Calculated properties

Task: estimate the rSCAN result for the neutral Pb_{Te} defect (site 2 of 2) in Pb2SeTe (P-1, No. 2) (supercell size: 24 atoms, reference: pure elements) (remark: doubtful: it includes the strain energy of another functional's geometry).
Answer: formation energy E_f 2.42 eV

Task: estimate the PBE0@PBE result for the neutral Ge_{Si} defect (4-fold site) in Ge3Si3N8 (R-3m, No. 166) (28-atom supercell).
Answer: calculated widest gap in the density of states around E_F 3.704 eV and calculated E_LUMO − E_HOMO 3.704 eV

Q: What does PBEsol give for the neutral V_{In} defect (6-fold site) in In2GaAlO6 (P1, No. 1) (supercell size: 30 atoms, reference: pure elements) (remark: doubtful)?
A: The formation energy E_f is 6.95 eV.

Q: What does r2SCAN give for the Hg_{In} defect (site 1 of 3) in In3AlS6 (R3, No. 146) (1 out of 9)?
A: The lattice constant a is 6.449 Å, the unit-cell edge length c is 17.51 Å and the volume change per atom is 0.487 %.